First-principles data

Within PBEsol, AgCuAl2O4 (P-6m2) is found to have a V/N of 10.4 Å3/atom.
rhombohedral Li₃SSe₃Ta (R3m) was studied in PET-OMAD-S+D3(BJ) (machine-learned potential) (remark: doubtful: it relaxed to a cell whose proportions differ from the given one's by over 8%), where its V/N equals 25.8 Å3/atom.
Within r2SCAN+D3(BJ), triclinic Hg₆S₅Se (P1) is found to have a ρ_calc of 8.144 g/cm^3, a mean nearest-neighbor separation of 2.391 angstrom, a cell parameter a of 4.212 angstrom, a lattice constant b of 7.282 angstrom, a c-axis length of 10.46 angstrom and a mean nearest-neighbour (NN) distance of selenium for a coordination number of 2 of 2.491 angstrom.
tetragonal Fe₃N₂ (I4/mmm) (+1.5% strain along [100], no Poisson relaxation) was studied in SCAN (remark: not the ground state), where its magnetization M equals 0.00 μB per atom.
rhombohedral Be₂CdS₅Zn₂ (R3m) (+2% equibiaxial strain in (112̄0)) was studied in HSE06, where its c-axis length equals 47.43 angstrom, its ρ_calc equals 3.665 g/cm^3, its mean nearest-neighbor separation equals 2.233 angstrom, its shortest Be nearest-neighbour distance equals 2.096 angstrom, its longest Be–X distance (X = first-shell neighbor) equals 2.308 angstrom and its relative change in the (112̄0) interplanar spacing equals -1.438 %.
orthorhombic BiCa₂Sb₂ (Immm) (-1.2% equibiaxial strain in (100)) was studied in HSE06 (remark: without LO-TO splitting), where its top zone-centre optical mode equals 189 cm-1.
Within PBEsol, monoclinic BiScSe₃ (P2₁/m) is found to have a cell parameter a of 6.642 angstrom, a lattice constant b of 3.952 angstrom, a c-axis length of 10.52 angstrom, a ρ_calc of 6.015 g/cm^3, a mean nearest-neighbor separation of 2.715 angstrom and an angle between the a and c axes of the conventional cell of 101.1 °.
Within PBEsol, tetragonal BrCa₃Cl₂Sb (P4/mmm) is found to have a V/N of 29.8 Å3/atom.
orthorhombic Pd₂Ta (Immm) was studied in LAK (remark: doubtful: it includes the strain energy of another functional's geometry), where its formation energy from the elements equals -0.30 eV per atom.
tetragonal As₂CsMg₂Na (P4mm) was studied in DD-RSH-CAM, where its calculated energy gap equals 1.67 eV.
Within MACE-MPA-0 (machine-learned potential), tetragonal CdMgSr₁₀ (I4/mmm) (remark: without LO-TO splitting) is found to have a top zone-centre optical mode of 151 cm-1.
Within PBEsol, CoPtF6 (R-3) (remark: without LO-TO splitting) is found to have a top zone-centre optical mode of 545 cm-1.
trigonal Hg₃S₂Se (P31m) was studied in HSE06, where its calculated energy gap equals 0.23 eV.
hexagonal Cu₄PdSr (P6̄m2) was studied in HSE06 (remark: without LO-TO splitting), where its top zone-centre optical mode equals 221 cm-1.
Within r2SCAN, cubic perovskite strontium hafnium oxide (at p = 10 GPa) is found to have a V/N of 13.3 Å3/atom.
tetragonal Ni₂O₆Y₃ (I4/mmm) was studied in PBEsol, where its calculated energy gap equals 0.00 eV.
orthorhombic CsFr₃H₄Pt₂ (Amm2) was studied in PBEsol, where its direction-averaged optical dielectric constant equals 5.639 and its orientationally averaged refractive index in the long-wavelength limit equals 2.375.
Within MGGAC, monoclinic As₃SbSi₂Zn₂ (C2) is found to have a harmonic average of the effective mass of holes over crystal directions of 0.245 m₀.
Within r2SCAN, tetragonal In₂Ti₃W (P4/mmm) is found to have a room-temperature resistivity of 93.5 μΩ·cm.
Within PET-OMAD-S (machine-learned potential), tetragonal CdHg₂MgSe₄ (I4̄2m) is found to have a Voigt–Reuss–Hill shear modulus of 14.33 GPa, a Young's modulus (Voigt–Reuss–Hill average) of 39.21 GPa, a single-crystal elastic constant C11 of 60.65 GPa, a single-crystal elastic constant C12 of 44.70 GPa, a single-crystal elastic constant C13 of 43.94 GPa and a single-crystal elastic constant C33 of 58.76 GPa.
Within PBEsol, Rb2Au2Se3S (Amm2) is found to have a formation energy from the elements of -0.58 eV per atom.
Within PET-MAD-S 1.6 (machine-learned potential), tetragonal F₄La₂S₂Sr (I4/mmm) is found to have a V/N of 18.1 Å3/atom.
monoclinic Li₂Nb₃O₁₆Ta₃ (C2) was studied in TPSSh (remark: doubtful: it includes the strain energy of another functional's geometry), where its mixing energy relative to LiTa₃O₈ and LiNb₃O₈ in the C2/c structure equals 0.634 meV atom⁻¹.
Within r2SCAN, YTiNi4Ga2 (P-6m2) (on the lattice of YScNi4Ga2) is found to have a phonon-limited in-plane resistivity ρ_ab at 300 K of 27.95 μΩ·cm, a c-axis electron-phonon resistivity at 300 K of 98.12 μΩ·cm, an electron-phonon coupling parameter of 0.494 and an electronic mean free path ℓ at 300 K of 3.880 nm.